Computed values

clean NiSi(010) slab (Miller indices referred to the Pnma cell with b shortest), I atom (bonded to Si of the surface) of reacted HfI4 (split into HfI2 (on Ni and Si), I (on Ni) and I (on Si)), θ = 0.89 nm⁻²
functional: RPBE ΔSCF on r2SCAN+rVV10 geometries
remark: not checked against measurements; the thin slab distorts; the surface is metastable, as it has a lower form; other products may be lower
I 3d5/2 BE shift (after adding the work function of the surface without adsorbates, reference: I attached to Hf in HfI₄ vapor): -2.41 eV

a-InGaZnO (In:Ga:Zn = 1:3:6), Ga atom (bonded to 4 O; 3.00 Å from the defect) at an O vacancy (charge +2; the missing O was bonded to 1 Ga and 2 Zn; nearest metals Zn at 2.3 Å, Zn at 2.4 Å, Ga at 2.5 Å, Zn at 2.9 Å and Ga at 3.0 Å)
functional: LAK on r2SCAN geometries
remark: such values missed their lab check; a learned potential made the glass
C_Q (e²qQ/h) of ⁷¹Ga: -14.8 MHz

isolated TiO₂(101) slab of 6 cation layers cleaved from bulk anatase (I41/amd), 2×1 cell, bare, doped with 1 N for O and 1 F for O per 39 Å² cell, dopants in the outermost cation layer
functional: PBEsol on r2SCAN+rVV10 geometries
remark: not checked against measurements
N solution energy with HF and NH₃ as sources and H₂O as sink: 1.063 eV per N
vacuum-level step change ΔΔE_vac (doped minus undoped, dopant side minus opposite side): -0.06 eV

wolfram (W) (Pm3̄n, No. 223), vacancy-mediated Na diffusion, substitutional on the W site, paired with V_W
functional: r2SCAN
remark: this method missed its lab check on differences between solutes
activation energy of diffusion with equilibrium vacancies: 6.18 eV
activation energy for diffusion with a frozen-in vacancy concentration: 2.41 eV

amorphous In-Ga-O with In:Ga = 1:2, O atom (bonded to 1 In and 2 Ga at 1.85 to 2.28 Å), melt-quench model no. 3, without defects
functional: HSE06 on r2SCAN geometries
remark: such values missed their lab check; a learned potential made the glass
nuclear quadrupole coupling constant C_Q of ¹⁷O: 3.08 MHz

gas-phase reaction Ir(hfac)(CO) + CH₄ → IrH(hfac)(CH₃)(CO), hfac: hexafluoroacetylacetonate
functional: ωB97M-V//ωB97X-D3(BJ)
remark: this method missed its lab check on transition metals' reaction enthalpies
ΔHr(T = 298 K): -126.5 kJ/mol
ΔG_rxn (100 °C, 1 bar): -76.4 kJ/mol
ΔG_rxn (200 °C, 1 bar): -62.8 kJ/mol
ΔG_rxn (300 °C, 1 bar): -49.4 kJ/mol
ΔG_rxn (400 °C, 1 bar): -36.2 kJ/mol

interstitial H inside the layer in free-standing monolayer 1T-PtS2
functional: r2SCAN+rVV10+SOC
remark: the same atoms are lower as another defect; such values missed their lab check
acceptor ionization energy (0/-1): 1.37 eV
transition level ε(0/-1) measured down from the CBM: 0.64 eV
charge-state transition energy E(0/-1) on the absolute vacuum scale: -5.23 eV

gaseous ZrCl(OEt), name: chloro(ethoxo)zirconium
functional: binary-encounter-Bethe (BEB) theory on G0W0 levels//ωB97X-D3(BJ)
remark: not checked against measurements; a ground state's spin is unsure
total ionisation cross section σ_ion for 8 eV electrons: 0.399 Å²
total ionisation cross section σ_ion for 10 eV electrons: 1.11 Å²
total ionisation cross section σ_ion for 12 eV electrons: 1.98 Å²
total ionisation cross section σ_ion for 15 eV electrons: 4.19 Å²
total ionisation cross section σ_ion for 20 eV electrons: 7.85 Å²
total ionisation cross section σ_ion for 30 eV electrons: 12.6 Å²

Al2O3 on As-terminated In0.5Ga0.5As(001), As dangling bond (backed by one Al, one Ga and one In) with added OH (charge -1; spin moment 1 μB; 0.1 Å into the In0.5Ga0.5As from the interface; nearest its centre are H at 1.2 Å, O at 1.3 Å and Al at 1.7 Å) in a stack
functional: PBEsol on HSE06 geometries
remark: atoms' shifts narrowly missed their lab check; one small model of the interface; the alloy is an ordered stand-in; the passivant doesn't stay bonded at the defect; the defect has rebonded away from its first site
defect-induced initial-state ΔEB(Al 2p) for one atom at a distance of 1.7 Å from the defect center: -0.37 eV
defect-induced initial-state ΔEB(As 3d) for one atom at a distance of 2.3 Å from the defect center: -0.36 eV
defect-induced initial-state ΔEB(O 1s) for one atom at a distance of 2.5 Å from the defect center: -0.27 eV
defect-induced initial-state ΔEB(O 1s) for one atom at a distance of 3.0 Å from the defect center: -0.23 eV
defect-induced initial-state ΔEB(Ga 2p) for one atom at a distance of 3.1 Å from the defect center: -0.14 eV
defect-induced initial-state ΔEB(O 1s) for one atom at a distance of 3.1 Å from the defect center: -0.55 eV

a-InGaZnO (In:Ga:Zn = 5:1:6), O atom (bonded to 1 In, 1 Ga and 2 Zn; 3.44 Å from the defect) at an O vacancy holding two H (charge 0; as two H on metals; the missing O was bonded to 4 Zn; nearest metals Zn at 1.9 Å, Zn at 1.9 Å, Zn at 1.9 Å, Zn at 2.2 Å and Ga at 3.5 Å)
functional: r2SCAN
remark: not checked against measurements; a learned potential made the glass; with the core hole its sign may differ
initial-state oxygen 1s core-electron binding energy minus its mean value in the film without defects: -0.16 eV
initial-state ΔBE(O 1s) vs. the same atom without the defect: -0.03 eV

titanium diboride (TiB₂) (P6/mmm, No. 191), decohesion between adjacent (101̄1) planes, AlB₂ type structure, separation across a 1.36 Å gap, B/B terminations
functional: r2SCAN+rVV10 on r2SCAN geometries
remark: not checked against measurements
work of cleavage into two relaxed (1×1) surfaces: 7.07 J m-2
rigid decohesion energy (sum over both surfaces, no relaxation): 7.59 J m-2
rigid-block cohesive strength estimated at the separation of maximum traction in r2SCAN: 57.6 GPa

O vacancy near the amorphous La₂O₃/amorphous HfO₂ interface, interface 1, depth 4.9 Å into a-La₂O₃, 4 lanthanum neighbors
functional: HSE06
remark: one site in one model; this method missed its lab check
Hubbard U of the defect level, U_eff, with q = -1 as the middle charge state: 0.19 eV

a-InGaZnO (In:Ga:Zn = 1:1:2), In atom (neighbours O at 2.09, 2.12, 2.14, 2.16 and 2.37 Å; nearest metal Ga at 3.08 Å; 4.77 Å from the defect) at an O vacancy with one H 4.7 Å away (charge 0; as H on metal; the missing O was bonded to 1 In and 2 Zn; the metals nearest to the vacant site are In at 1.6 Å, Zn at 2.2 Å, Zn at 2.4 Å, Zn at 3.1 Å and Ga at 3.4 Å)
functional: HSE06 on r2SCAN geometries
remark: a learned potential made the glass; it may ionize in a larger cell; this form is never the stable one in HSE06
s-orbital spin population in the atom's PAW sphere: 0.009 electrons
atomic p spin population (PAW sphere): 0.004 electrons
d component of the site-projected spin magnetisation (PAW sphere): 0.001 electrons

hydroxylated monoclinic HfO2(-111), with 2.3 terminal OH and 2.3 bridging OH per nm², after adding 3.1 HF per nm², one impact of a neutral 25 eV Ar atom, incident along the normal, on a line that passes 0.31 Å from Hf 2.1 Å below the top and 1.68 Å from O 1.6 Å below the top, slab at 0 K, depths below the host's highest atom, negative above it
functional: r2SCAN molecular dynamics
remark: one trajectory, not a mean
depth coordinate of the projectile at time 1.2 fs: -2.31 Å
depth coordinate of the projectile at time 7.1 fs: -1.66 Å
depth coordinate of the projectile at time 13 fs: -1.01 Å
depth coordinate of the projectile at time 18.9 fs: -0.36 Å
depth coordinate of the projectile at time 26.1 fs: 0.35 Å
depth coordinate of the projectile at time 30.1 fs: 0.57 Å

clean Si(001)-2×1, band of the wag of SiH2 bonded to two Si (mixed with the twist of SiH2 bonded to two Si; one mode per cell) at the reacting site after the step Si2H6(g) → Si2H5* + H* (at the two atoms of one dimer (bare Si and bare Si)), 2.4 nm² cell
functional: r2SCAN+rVV10
remark: not checked against measurements; the product may have lower forms
IR band intensity per simulation cell (electric field along the surface normal): 1.3 km/mol

fluorinated wurtzite ZnO(101̄0) (F coverage 11.9 nm⁻²), Cl atom (bonded to 2 Zn of the surface) of reacted TaCl5 (split into Cl4Ta (on F, O and Zn) and Cl (on Zn)), θ = 0.75 nm⁻²
functional: HSE06 ΔSCF on r2SCAN+rVV10 geometries
remark: its lab check passed, but had no case like this; the surface is metastable, as it has a lower form; other products may be lower
EB(Cl 2p3/2) (adsorbate-free surface E_vac = 0, calibrated to one experimental line): 205.59 eV

an O vacancy with added H near the interface of Al2O3 on GaN(0001), 1.1 Å into the amorphous Al2O3 from interface 1, the Ga face, (0001), of GaN against Al2O3
functional: HISS
remark: one site in one model; one charge is only metastable; includes a wider rearrangement of the stack; the same calculation in HSE06 missed its lab check
energy of the +1/0 transition level relative to the valence-band edge of GaN: 4.41 eV

amorphous Ga₂O₃, O atom (bonded to 3 Ga; 2.55 Å from the defect) at interstitial H (charge +1; as a hydroxyl; nearest metals Ga at 2.4 Å, Ga at 2.7 Å, Ga at 3.1 Å, Ga at 3.3 Å and Ga at 3.3 Å)
functional: HSE06 on r2SCAN geometries
remark: such values missed their lab check; a learned potential made the glass
nuclear quadrupole coupling constant C_Q of ¹⁷O: 3.90 MHz

GaN(0001) with three F for every four top Ga atoms, reaction Ga* + F* + HNMe2(g) → Ga(NMe2)* + HF(g) at a top Ga atom (originally bonded to 3 N and 3 F), surface area of 1.40 nm² per cell
functional: HSE06-D3(BJ)//r2SCAN+rVV10
remark: not checked against measurements; the polar slab has an unscreened field
reaction energy ΔE for taking up the ligand: -0.27 eV

(001)-oriented polar orthorhombic ZrO₂ (space group Pca2_1) between short-circuited titanium-terminated TiN(111) electrodes, 8 cation planes thick, rock-salt TiN strained to fit the film, abrupt single-domain model, polarization counted from cubic fluorite, with 1/2 O added and 1/2 H added for each outermost cation at its top interface, polarized away from the top interface
functional: spin-polarized r2SCAN+rVV10 on geometries relaxed without spin
remark: not checked against measurements; includes any change in the interface's reconstruction
interface hydroxylation energy per OH relative to the stoichiometric interface, from O₂ and H₂ at 0 K, uncorrected: -5.93 eV per OH added

gas-phase protolysis Rh(EtCp)(chd) + HBr → Rh(chd)Br + EtCpH, EtCpH: 1-ethylcyclopentadiene, chd: 1,3-cyclohexadiene
functional: ωB97X-D3(BJ)
Rh-Br distance (new bond, first product): 2.38 Å
MBO of the newly formed Rh–Br bond in product 1: 0.85
charge on Rh in the first product from Hirshfeld population analysis: 0.29 e
length of the newly formed H–C bond in the second product: 1.11 Å
MBO(H–C) for the new bond in the second product: 0.92

the aqueous cleavage of the Si-Sb bond of SiF3-SbH2 (a cluster model of antimony-doped silicon) by F⁻, 3 further explicit waters, etchant at 1 mol/L, associative path
functional: DLPNO-CCSD(T)/CBS//B3LYP-D4 plus ωB97M-V/SMD solvation
remark: this method missed its lab check; the change with temperature is unreliable; rough, as its top isn't a saddle
log10 k (Eyring, per bond, k in s⁻¹, 80 °C, 1 M etchant): 5.9

α-cristobalite SiO₂(101) with 4.9 Q³ silanols/nm², In atom (in C4H10InO3; bonded to O and C, and to 2 O of the surface) of the adsorbed product of the step O-InEt2* + O3 → O-InEt(OOOEt)* (earlier: InEt3 binds at O-H and loses Et as C2H6), θ = 0.61 nm⁻²
functional: r2SCAN+rVV10
remark: the product may have lower forms
d(In–O): 2.10 Å
d(In–C): 2.14 Å
minimum In–O bond distance to the substrate: 2.06 Å
distance from In to the farthest surface O atom bonded to it: 2.37 Å
vertical position with respect to the top non-H surface atom prior to adsorption: 1.2 Å

bare bixbyite Y2O3(111), etch step *Y + *OH + HF(g) → *Y-F + H2O(g) (HF turning OH into H2O; once the site has reacted with 1 HF), 1.94 nm² cell
functional: r2SCAN+rVV10
length of the newly formed Y–F bond in the product: 2.33 Å

first transition state in the aqueous cleavage of the Si-O bond of Si(OH)3-OH by OH⁻, 4 further explicit waters, etchant at 1 mol/L, associative path; at this point: Si-O forms
functional: B3LYP-D4/C-PCM
length of the Si–O bond to the leaving group: 1.663 Å
abs(ν_imag): 186 1/cm
silicon–oxygen separation along the forming bond: 2.360 Å
attack angle relative to the bond to the leaving group: 80 deg

gaseous i-C3F7OCH3, name: heptafluoroisopropyl methyl ether
functional: binary-encounter-Bethe (BEB) theory on G0W0 levels//ωB97X-D3(BJ)
remark: this method missed its lab check
maximum total EI cross section: 16.6 Å²

baddeleyite (zirconium(IV) oxide), point defect Zrᵢ, net magnetization 1 μB (q = +3), 0 μB (q = +2)
functional: HISS
remark: the host also self-traps holes; such values missed their lab check
Eem for hole capture at q = +2 (vertical, if radiative): 3.55 eV
vertical excitation energy from the VBM to the defect level, initial charge state +3: 5.16 eV

Y at the Σ7 symmetric tilt grain boundary with [0001] tilt axis and (213̄0) boundary plane in hcp Ru, 1 solute atom per 0.61 nm²
functional: r2SCAN
remark: only its sign was checked against measurements; the host has moments that may be an artifact
Rice-Wang change in cleavage work per impurity atom (negative when embrittling), impurity left in place on cleavage: -0.52 eV
ΔW_sep per unit area, no solute redistribution after cleavage: -0.14 J m-2

(101̄0)-oriented AlN functionalized with a single NH₂ at every surface Al site and a single H at every surface N site, reaction N-H* + N-Al(NH2)2* → (N)2Al(NH2)* + NH3 (condensation; following N-H* + AlMe3 → N-AlMe2* + CH4 and then N-AlMe2* + NH3 → N-AlMe(NH2)* + CH4 and then N-AlMe(NH2)* + NH3 → N-Al(NH2)2* + CH4; the grafted Al is bonded to one N and one NH2 of the surface), in-plane supercell area of 0.93 nm²
functional: r2SCAN+rVV10
remark: not checked against measurements
reaction energy at the most stable site found, to the separated products: 1.65 eV

CH₂CH* dissociation to CH₂C* + H* on the Ti₅Si₃(0001) surface exposing both Si and Ti
functional: r2SCAN+rVV10//rev-vdW-DF2
remark: the same calculation in rev-vdW-DF2 missed its lab check; run without spin, with rev-vdW-DF2's change with spin added; the program warned about an electronic state
transition-state energy relative to the adsorbed reactant: 0.83 eV

argutite (germanium(IV) oxide), point defect W(Ge), charge +1, spin 1/2, about D2h symmetry, nucleus: Ge with 6 O at 1.85 to 1.92 Å, 2.95 Å from the atom with the most spin, mean of 2 alike
functional: HSE06
remark: the isotropic part lacks core polarization
germanium-73 hyperfine tensor eigenvalue closest to zero: -62.0 MHz
⁷³Ge principal hyperfine coupling constant of intermediate magnitude: -62.5 MHz
⁷³Ge principal hyperfine coupling constant (largest in magnitude): -65.1 MHz

gaseous SeCl(OMe), name: chloro(methoxo)selenium
functional: binary-encounter-Bethe (BEB) theory on G0W0 levels//ωB97X-D3(BJ)
remark: not checked against measurements
electron energy at the ionization cross section maximum: 72 eV